Computed values

With DFT-r2SCAN, we obtain for an O substitutional on N (site 2 of 5) in tetragonal YSc7N8 [P4/mmm] (6.25% O) a lattice constant a of 3.218 Å, a lattice constant c of 18.23 Å, a mean distance from the doped site to its 6 nearest neighbours of 2.287 Å and a change in volume per atom of -0.359 %.
With DFT-r2SCAN, we obtain for Ba4C4BrCl [C2] a mean distance from Br to its 6 nearest neighbours of 3.420 Å and a mean distance from Cl to its 6 nearest neighbours of 3.376 Å.
With HSE12s, we obtain for a neutral Br vacancy in Ag2RhBr6 [P-31m] (27-atom cell) a density of states within about 0.4 eV of the Fermi level of 0.595 states/eV per atom.
With DFT-PBEsol, we obtain for a neutral Sb vacancy in LaPtSbO6 [P312] (54-atom cell, from the pure elements) (remark: doubtful) a defect formation energy of 9.80 eV.
With DFT-r2SCAN, we obtain for orthorhombic MnGaB [Cmmm] a density of states within about 0.2 eV of the Fermi level of 0.365 states/eV per atom.
With HSE06+D3(BJ), we obtain for a neutral Se vacancy (site 8 of 8) in In5Ga3Se8 [Pm] (32-atom cell, from the pure elements) (remark: doubtful: it includes the strain energy of another functional's geometry) a defect formation energy of 2.68 eV.
Calculations on tetragonal ordered In0.75Ga0.25P(100) surface [I-42m] (5.8 Å film) with DFT (LDA) yield an electron affinity of 4.31 eV.
With DFT-PBEsol, we obtain for tetragonal Mg2Rh [I4/mcm] a density of states within about 0.4 eV of the Fermi level of 0.455 states/eV per atom.